Calculated properties

With DFT (PBEsol), we obtain for a neutral Y interstitial in Y2Pt3CuGa4 [P-4m2] (30-atom cell) (remark: doubtful: it relaxed to a cell whose proportions differ from the given one's by over 8%) a mean density of states in a window of roughly ±0.4 eV centred on E_F of 0.472 states/eV per atom.
With r2SCAN meta-GGA, we obtain for neutral antisite Ni on the Cd sublattice in lanthanum nickel cadmium antimonide (La2NiCdSb4) [P-4m2, no. 115] (32-atom simulation cell) a mean density of states in a window of roughly ±0.4 eV centred on E_F of 0.557 states/eV per atom.
With HSE06 hybrid DFT, we obtain for the Y-Ru-Cu compound YRuCu [C2/m, no. 12] a mean density of states in a window of roughly ±0.4 eV centred on E_F of 0.451 states/eV per atom.
Measurements on MnAl (τ, P4/mmm) find an ordered moment of 1.94 μB (for Mn). Calculations on the Mn-Al compound MnAl [P4/mmm, no. 123] with HSE06 hybrid DFT yield a mean density of states in a window of roughly ±0.4 eV centred on E_F of 0.364 states/eV per atom, a spin polarisation of the electronic states near the Fermi level of -44.99 % and a largest local magnetic moment (spin contribution) of 3.905 μB.
Calculations on a neutral Ba-site vacancy in barium strontium magnesium silicide (BaSrMg2Si2) [P4mm, no. 99] (24-atom simulation cell) with optPBE-vdW yield a mean density of states in a window of roughly ±0.4 eV centred on E_F of 0.406 states/eV per atom.
With WC, we obtain for the Y-Rh-Ga compound Y2RhGa6 [P-3, no. 147] a mean density of states in a window of roughly ±0.4 eV centred on E_F of 0.552 states/eV per atom.
Calculations on a neutral Cu vacancy (site 2 of 7) in AuCu14Al [Amm2] (48-atom cell) with HSE06 hybrid DFT yield a mean density of states in a window of roughly ±0.4 eV centred on E_F of 0.233 states/eV per atom.
With rev-vdW-DF2, we obtain for Rh substituting for Zr in 1T-ZrTe2 [P-3m1, no. 164] (1/9 substitution) a mean density of states in a window of roughly ±0.4 eV centred on E_F of 0.344 states/eV per atom.
Calculations on the Ti-Ta-Nb-Mn compound Ti2Ta3NbMn6 [I4mm, no. 107] with DFT (PBEsol) yield a mean density of states in a window of roughly ±0.4 eV centred on E_F of 0.677 states/eV per atom, a spin polarisation of the electronic states near the Fermi level of -8.57 % and a ΔH_mix relative to TiNb2Mn3 (P4/mmm) and TiTa2Mn3 (P4/mmm) of 0.239 meV per atom.
Calculations on a neutral Sn-site vacancy (next to 4 Mg and 8 Sn) in Mg-Sn compound MgSn2 [R32, no. 155] (24-atom simulation cell) with DFT-LDA yield a mean density of states in a window of roughly ±0.4 eV centred on E_F of 0.481 states/eV per atom.
With r2SCAN meta-GGA, we obtain for In substituting for Sn (site 2 of 6) in tin germanide (Sn3Ge4) [P1, no. 1] (1/12 substitution) a mean density of states in a window of roughly ±0.4 eV centred on E_F of 0.126 states/eV per atom.
With r2SCAN meta-GGA, we obtain for Mo substituting for Ni in L10 NiPt [P4/mmm] (1 in 16) a mean density of states in a window of roughly ±0.4 eV centred on E_F of 1.014 states/eV per atom, a spin polarisation of the electronic states near the Fermi level of -57.77 %, a total spin magnetic moment of the cell of 17.88 μB and a largest local magnetic moment (spin contribution) of 1.019 μB.
Calculations on W substituting for Ta in TaNbCAs [P63mc, no. 186] (1/8 substitution) with DFT-LDA yield a mean density of states in a window of roughly ±0.4 eV centred on E_F of 0.361 states/eV per atom.
With DFT (PBEsol), we obtain for Sc substituting for Ti in Ti-Mo-Ru compound Ti2Mo2Ru [I4/mmm, no. 139] (1/10 substitution) a mean density of states in a window of roughly ±0.4 eV centred on E_F of 0.585 states/eV per atom.
With r2SCAN meta-GGA, we obtain for Cd substituting for Ga in InGaSn2 [P4/mmm] (1 in 8) (remark: doubtful: the cells may differ in a second way, such as a distortion that only some of them made, so their differences needn't come from the stated change) a mean density of states in a window of roughly ±0.4 eV centred on E_F of 0.449 states/eV per atom.
With r2SCAN meta-GGA, we obtain for a neutral vanadium-site vacancy in Ti2V2C3N [R-3m, no. 166] (32-atom simulation cell) a mean density of states in a window of roughly ±0.4 eV centred on E_F of 0.309 states/eV per atom.